Formula & Symmetry & System & Functional & Remark & Computed band gap [eV] & experiment \\
\hline
Sb$_2$GaP$_2$As & I4mm, #107 & - & HSE06 hybrid DFT & - & 0.0 & - \\
InMnGaCl6 & P312 & no spin & vdW-DF-C09 & - & 0.0 & - \\
Ti3Ga & I4/mmm & +3% biaxial strain in the (001) plane & r2SCAN meta-GGA & - & 0.0 & - \\
Au$_6$TiY$_2$ & P6/mmm, #191 & - & HSE06 hybrid DFT & - & 0.0 & - \\
TaLaBa$_2$O$_6$ & R$\bar{3}$, #148 & +0.75% uniaxial strain along [1-100] & GW (G0W0 from PBE) & doubtful: the cells may differ in a second way, such as a distortion that only some of them made, so their differences needn't come from the stated change & 5.0 & - \\
AlInPSb & P3m1, #156 & on the lattice of InGaPSb & PBE0-1/3 & - & 2.0 & - \\
Zr$_4$MgN$_5$ & Immm, #71 & +3% biaxial strain in the (001) plane, other dimensions held & HSE06 hybrid DFT & - & 0.0 & - \\
Ti$_3$Sr$_2$BaO$_9$ & P4/mmm, #123 & +1% biaxial strain in the (100) plane & HSE06 hybrid DFT & - & 3.2 & - \\
Ga$_6$MoNb & P4/mmm, #123 & on the lattice of NbMoAl6 & r2SCAN meta-GGA & - & 0.0 & - \\
Ag2SmGe2 & I4/mmm, No. 139 & +2% biaxial strain in the (001) plane & mTASK & - & 0.0 & - \\
C$_6$H$_{13}$ClN$_2$ & Cmc2$_1$, #36 & at 3 GPa & TASK & - & 6.5 & - \\
Al$_2$RhFe & P4/mmm, #123 & - & HSE06 hybrid DFT & - & 0.0 & - \\
CoV & P4/nmm, #129 & - & HSE06 hybrid DFT & doubtful & 0.0 & - \\
Cu3N & Pm-3m & +1.6% biaxial strain in the (110) plane, other dimensions held & r2SCAN meta-GGA & - & 0.3 & unstrained Cu3N (anti-ReO3, Pm-3m): optical gap = 1.92 eV (UV-vis absorption) \\
cubic CaSiO3 perovskite & Pm-3m & at 9 GPa & HSE06 hybrid DFT & - & 6.4 & - \\
SnCa$_2$Ba & Cmcm, #63 & +1.6% biaxial strain in the (001) plane, other dimensions held & HSE06 hybrid DFT & - & 0.0 & - \\
Al$_2$Au$_2$SeTe$_3$ & C2, #5 & - & HSE06 hybrid DFT & - & 1.1 & - \\
PdUSb & P6$_3$/mmc, #194 & - & DFT-LDA & - & 0.0 & band gap = 0 eV (CaIn2 type, a metal, no gap) \\
CoRu$_7$ & Fm$\bar{3}$m, #225 & -1.6% biaxial strain in the (001) plane & HSE06 hybrid DFT & - & 0.0 & - \\
PtCoMnMg & P$\bar{4}$2m, #111 & - & r²SCAN+rVV10 & - & 0.0 & - \\
La$_2$Si$_2$O$_7$ & C2/m, #12 & on the lattice of Gd2Si2O7 & MS1 & - & 5.5 & - \\
ZnPd$_2$Y & P6$_3$/mmc, #194 & - & WC & - & 0.0 & - \\
Pt$_4$NbSe$_8$Te$_2$ & P3m1, #156 & +2.4% biaxial strain in the (0001) plane & HSE06+D3(BJ) & - & 0.0 & - \\
C$_{14}$H$_4$Se$_{12}$ & P$\bar{1}$, #2 & - & DD-r²SCANH & - & 2.2 & - \\